- a-SiO₂ (4.1 OH/nm²), RuO4 adsorbed on a full inhibitor layer of butanoic acid (bound by nPrCOOH + OH* → C4H7O2* + H2O; 3.4 per nm²), less one molecule per cell,, simulation cell cross-section 1.45 nm²: r2SCAN+rVV10 (remark: one patch of a glass that a learned potential made; the slab has a lower form) shortest adsorbate–surface Ru–O distance (Ru of the adsorbate, O of the surface) 3.00 Å, elevation of the precursor's Ru above the highest non-hydrogen atom of the undisturbed layer -2.2 Å, sum of the Bader net atomic charges over the adsorbed molecule -0.05 e
- W substitution for Ti at the (131) TB of C54 TiSi₂, 0.73 nm² of boundary area per solute atom, cell axes in order of increasing length a, b, c: DFT-r2SCAN (remark: not checked against measurements) segregation energy at the most stable site, relative to a substitutional site in bulk TiSi₂ (negative = favorable segregation) 0.09 eV
- 3.0×10²¹ cm⁻³ P-doped SiC (polytype 4H, P63mc, Si-site dopant fraction 6.25%), periodic array of neutral dopants, site beside 4 C (quasi-cubic), at the undoped r2SCAN lattice, site symmetry 3m: DFT-r2SCAN (remark: not checked against measurements; another form is close in energy, and other methods may prefer it) fractional change in the c lattice constant if the supercell were relaxed -0.257 %, eigenstrain perpendicular to the c axis -0.124 %, linear lattice dilation per unit dopant density -0.56 Å3, theoretical shift in band-gap energy when only the dopants' lattice strain is included 0.006 eV
- gaseous InH(NH2)2, name: diamidohydridoindium: ωB97M-V//ωB97X-D3(BJ) In 5p component of the MO hosting the attached electron after geometry relaxation of the anion 44 %, In 5s component of the MO hosting the attached electron after geometry relaxation of the anion 22 %, N 2p component of the MO hosting the attached electron after geometry relaxation of the anion 18 %, H 1s component of the MO hosting the attached electron after geometry relaxation of the anion 7 %, fraction of the relaxed anion's excess-electron orbital outside the occupied free-atom shells 9 %, r_rms (added-electron orbital, anion at its optimized geometry) 2.3 Å